Computed values

* cubic tantalum carbide, tantalum-site gallium, on 1 of 27 sublattice sites: r2SCAN+SOC density of states N(E) averaged over approximately E_F ± 0.4 eV 0.274 states/eV per atom
* orthorhombic BeCd2SeTe2 [#44]: PBEsol E_f -0.39 eV/atom
* rhombohedral CsRbAuCl [#160], (11-20) face, film thickness 12.0 Å: r2SCAN+D3(BJ) surface energy per unit area 0.27 J/m2
* IrAsTe, (010) slab, with a thickness of about 12 Å: optB86b-vdW E_vac − E_CBM 4.65 eV
* hexagonal Rh2Sn3 [#194], (11-20) face, film thickness 6.3 Å: r2SCAN ⟨d_NN⟩ 2.639 Å, separation of the film's two opposite outermost atomic planes 4.427 Å, minimum interatomic distance 2.594 Å
* vacancy-ordered double perovskite cesium hafnium bromide, (111) face, film thickness 12.4 Å: HSE12s (remark: doubtful: it includes the strain energy of another functional's geometry) surface energy per unit area 0.05 J/m2
* TiNiSi-type MnNiGe, neutral nickel vacancy, 24-atom simulation cell: PBEsol+DMFT largest paramagnetic-state d-shell local moment at long times 3.332 μ_B, largest instantaneous d-shell magnetic moment 3.529 μ_B
* monoclinic Ti5Ni5Ge6 [#6], neutral germanium on the nickel site (site 2 of 4), 32-atom cell, μ_i = μ_i(pure element): HSE06 (remark: doubtful: it includes the strain energy of another functional's geometry) defect formation enthalpy ΔH_f 0.36 eV
* tetragonal RhPtCu4 [#123], (110) face, film thickness 7.7 Å: PBEsol surface energy per unit area 2.06 J/m2
* rhombohedral Zr3Ru4Ga [#166]: r2SCAN unit cell dimension a 4.521 Å, lattice constant c 22.14 Å
* tetragonal Rh4Ni3Ge [#139]: PBEsol C13 227.3 GPa, C33 288.9 GPa, C44 150.1 GPa, largest single-site spin moment (m_max) 0.433 μ_B, ν_H 0.338, longitudinal sound velocity v_l (polycrystalline) 5.729 km/s
* orthorhombic Ca2MgCu3Sn4 [#21], calcium-site lithium, on 1 of 6 sublattice sites: optPBE-vdW (remark: doubtful: it includes the strain energy of another functional's geometry) substitution energy 1.57 eV
* rhombohedral Cu2Sb3 [#167], (11-20) face, film thickness 14.0 Å: MACE-MPA-0 (machine-learned potential) surface energy per unit area 0.33 J/m2
* monoclinic Sr2NbN3 [#15], (001) face, film thickness 12.5 Å: HSE06 calculated bandgap 2.79 eV
* monoclinic AuCoS2 [#13], neutral gold on the sulfur site, 32-atom simulation cell: r2SCAN mean outward relaxation of the nearest neighbours around the defect 0.095 Å, largest displacement magnitude among host-lattice atoms 1.116 Å
* Sr3Ni3Ga4 [R3m]: HSE06 (remark: doubtful: it includes the strain energy of another functional's geometry) E_f -0.44 eV/atom
* beta-zinc diphosphide [#14], zinc-site gallium (site 1 of 2), on 1 of 8 sublattice sites: r2SCAN unit cell dimension a 8.700 Å, lattice parameter b 7.241 Å, lattice constant c 7.672 Å, mean dopant–neighbour distance over the 4 closest atoms 2.373 Å, per-atom volume change ΔV/V_0 0.067 %
* tetragonal NbCoSi [#129]: TM density of states N(E) averaged over approximately E_F ± 0.2 eV 0.479 states/eV per atom
* Cs4Cu3AgO4 [Fmm2]: HSE06 Debye temperature from elastic constants 152.3 K
* monoclinic Ge3Se2Te [#11]: PBEsol unit cell dimension a 6.770 Å, lattice parameter b 3.963 Å, lattice constant c 10.87 Å
* Cd3Hg5Te8 [Cm], P substituting for Te (site 6 of 8), 1 in 16: r2SCAN substitution energy 1.22 eV
* monoclinic Ga2Ge2O7 [#14], (010) face, film thickness 4.9 Å: LDA calculated lowest direct bandgap 1.898 eV
* hexagonal Nb5Ga4 [#193], gallium-site silicon (9-fold site), on 1 of 16 sublattice sites: r2SCAN unit cell dimension a 7.950 Å, lattice constant c 5.430 Å, mean dopant–neighbour distance over the 9 closest atoms 2.750 Å, per-atom volume change ΔV/V_0 -0.352 %
* monoclinic Ba2V3O9 [#4], vanadium-site phosphorus (site 1 of 3), on 1 of 6 sublattice sites: PBEsol total spin magnetic moment of the cell 2 μ_B, largest single-site spin moment (m_max) 0.729 μ_B
* orthorhombic CaTi2O4 [#63], oxygen-site selenium (next to 2 Ca and 3 Ti), on 1 of 24 sublattice sites: SOGGA density of states N(E) averaged over approximately E_F ± 0.4 eV 0.438 states/eV per atom
* tetragonal MgSc2Zn [#99], zinc-site gallium, on 1 of 8 sublattice sites: PBEsol density of states N(E) averaged over approximately E_F ± 0.4 eV 0.964 states/eV per atom
* orthorhombic Hf4PdCu [#65], copper-site iron, on 1 of 6 sublattice sites: MS-PBEl (remark: doubtful: it includes the strain energy of another functional's geometry) substitution energy 0.35 eV
* tetragonal GdCoSi3 [#107]: HSE06 density of states N(E) averaged over approximately E_F ± 0.4 eV 0.245 states/eV per atom, electron spin polarization in an energy window around E_F 3.11 %, largest single-site spin moment (m_max) 7.069 μ_B
* tetragonal GdPt2Si2 [#129], platinum-site cobalt (5-fold site), 25% Co doping: PBEsol density of states N(E) averaged over approximately E_F ± 0.4 eV 0.571 states/eV per atom, electron spin polarization in an energy window around E_F -9.89 %, total spin magnetic moment of the cell 14.18 μ_B, largest single-site spin moment (m_max) 6.996 μ_B
* PtAg, (10-11) film, about 9 Å thick ({20-21} on the underlying hexagonal axes), with Zn for the outermost Ag: r2SCAN density of states N(E) averaged over approximately E_F ± 0.2 eV 0.673 states/eV per atom
* rhombohedral ScYAsSb [#160]: r2SCAN unit cell dimension a 4.120 Å, lattice constant c 20.40 Å, volumetric mass density 5.490 g/cm^3, ⟨d_NN⟩ 2.861 Å, average nearest-neighbor distance around Sb (CN = 6) 3.000 Å
* tetragonal InGaAsSb [#115], arsenic-site selenium (next to 4 Ga), on 1 of 8 sublattice sites: PET-OMAD-S (machine-learned potential) substitution energy -0.33 eV